Calculated properties

KGdGeS$_{4}$ in P2$_{1}$ by r2SCAN+rVV10 → m$_{e}$* (DOS) 3.3 m_e, effective density of states in the conduction band at 300 K 1.5e+20 per cm³, E(next same-spin CB) − E(lowest CB) 0.07 eV, m$_{h}$* 0.87 m_e, density-of-states mass m$_{d}$* for holes 2.1 m_e, valence band effective density of states N$_{v}$ at 300 K 7.4e+19 per cm³
Ca$_{2}$CeS$_{4}$ in Pbam by DFT (r2SCAN) → m$_{e}$* (DOS) 31 m_e, effective density of states in the conduction band at 300 K 4.4e+21 per cm³, gap to the next-higher conduction band 0.00 eV, m$_{h}$* 1.8 m_e, density-of-states mass m$_{d}$* for holes 3.5 m_e, valence band effective density of states N$_{v}$ at 300 K 1.7e+20 per cm³
Tl$_{2}$ZnVF$_{6}$ in Fm$\bar{3}$m by r2SCAN+U → m$_{e}$* (DOS) 0.66 m_e, effective density of states in the conduction band at 300 K 1.3e+19 per cm³, E(next same-spin CB) − E(lowest CB) 1.45 eV, E$_{CBM}$(opposite spin) − E$_{CBM}$ 0.15 eV, density-of-states mass m$_{d}$* for holes 35 m_e, valence band effective density of states N$_{v}$ at 300 K 5.1e+21 per cm³
C$_{10}$H$_{6}$ClNO in P2$_{1}$/c by r2SCAN+rVV10 → m$_{e}$* (DOS) 12 m_e, effective density of states in the conduction band at 300 K 1e+21 per cm³, gap to the next-higher conduction band 0.00 eV, m$_{h}$* 5.2 m_e, density-of-states mass m$_{d}$* for holes 11 m_e, valence band effective density of states N$_{v}$ at 300 K 8.6e+20 per cm³
K$_{3}$Na$_{3}$CuBr$_{8}$ in C2/m by r2SCAN+rVV10 → m$_{e}$* (DOS) 4.4 m_e, effective density of states in the conduction band at 300 K 2.4e+20 per cm³, E(next same-spin CB) − E(lowest CB) 3.24 eV, m$_{h}$* 5.2 m_e, density-of-states mass m$_{d}$* for holes 6.6 m_e, valence band effective density of states N$_{v}$ at 300 K 4.3e+20 per cm³
Ac$_{3}$CuAl$_{2}$O$_{9}$ in P$\bar{3}$m1 by DFT (r2SCAN) → m$_{e}$* (DOS) 1.8 m_e, effective density of states in the conduction band at 300 K 6.2e+19 per cm³, E(next same-spin CB) − E(lowest CB) 0.23 eV, m$_{h}$* 1.6 m_e, density-of-states mass m$_{d}$* for holes 2.7 m_e, valence band effective density of states N$_{v}$ at 300 K 1.1e+20 per cm³
ZnVO$_{3}$F in P2$_{1}$/m by DFT (r2SCAN) → m$_{e}$* (DOS) 5.5 m_e, effective density of states in the conduction band at 300 K 3.2e+20 per cm³, gap to the next-higher conduction band 0.05 eV, m$_{h}$* 3.4 m_e, density-of-states mass m$_{d}$* for holes 11 m_e, valence band effective density of states N$_{v}$ at 300 K 9.3e+20 per cm³
YTh$_{3}$O$_{8}$ in C2/m by DFT (r2SCAN) → m$_{e}$* (DOS) 3.4 m_e, effective density of states in the conduction band at 300 K 1.6e+20 per cm³, E(next same-spin CB) − E(lowest CB) 4.08 eV, E$_{CBM}$(opposite spin) − E$_{CBM}$ 4.05 eV, m$_{h}$* 3.0 m_e, density-of-states mass m$_{d}$* for holes 3.6 m_e